Computed values

PBEsol gives orthorhombic BaSrNi4 (Immm, no. 71) (remark: without LO-TO splitting) a highest phonon wavenumber at q = 0 (without LO–TO splitting) of 282 cm⁻¹.
r2SCAN+rVV10+SOC gives trigonal Zr2SnSe6 (P-3m1, no. 164) an enthalpy of formation of -1.20 eV per atom.
BEEF-vdW predicts that YPt2Cu (I4/mmm) has an average volume per atom of 17.6 A^3/atom.
PBEsol predicts that trigonal SrV2PdS8 (P-3, no. 147) has a C33 of 65.87 GPa, a C44 of 25.33 GPa, a Hill-averaged Poisson ratio of 0.300, a longitudinal wave velocity of the polycrystalline aggregate of 4.311 km/s, a S-wave velocity of the polycrystalline material of 2.303 km/s and a ΘD (elastic) of 279.4 K.
r²SCAN predicts that rhombohedral In5Ga2P3As4 (R3m, no. 160) (remark: without LO-TO splitting) has a highest phonon wavenumber at q = 0 (without LO–TO splitting) of 335 cm⁻¹.
r2SCAN+D4 gives tetragonal ZnCdO2 (P4/mmm, no. 123) (+3.6% uniaxial strain along [001]) a density of states within about 0.2 eV of the Fermi energy of 0.047 states/eV per atom, an E_strained − E_unstrained of 6.384 meV per atom and a σ (uniaxial, tension positive) of 4.951 GPa.
r2SCAN+SOC gives SnGeSeTe (R3m) (at 1 GPa) an average volume per atom of 27.2 A^3/atom.
SOGGA gives tetragonal ZnHg2Te3 (I-4m2, no. 119) a lowest zone-center optical phonon frequency (negative if imaginary) of 21.44 cm⁻¹.
r²SCAN predicts that rhombohedral RbYS2 (R3m, no. 160) (remark: without LO-TO splitting) has a highest phonon wavenumber at q = 0 (without LO–TO splitting) of 274 cm⁻¹.
r²SCAN predicts that Cu5AuGa2 (I4/mmm) has an average volume per atom of 13.1 A^3/atom.
r²SCAN predicts that trigonal CaAu2Se2 (P-3m1, no. 164) has a lowest zone-center optical phonon frequency (negative if imaginary) of 17.17 cm⁻¹.
SCAN+rVV10 predicts that tetragonal MoRu2Al (P4/mmm, no. 123) has an average volume per atom of 13.7 A^3/atom.